Computed values

Formula & Space group & System & Method & Result \\
\hline
In$_2$AlP$_2$As & No. 119 & - & optB88-vdW & volume 25.2 Å³/atom \\
Zr2N2Te & P63/mmc & +1% biaxial strain in the (0001) plane & rev-vdW-DF2 & theoretical band gap 0.00 eV \\
TiMo3 & Immm & - & EAM (force field) & volume 16.0 Å³/atom \\
ordered Ba$_{0.5}$Ca$_{0.5}$As & No. 187 & -2% uniaxial strain along [1-100] & SG4 & volume 30.1 Å³/atom \\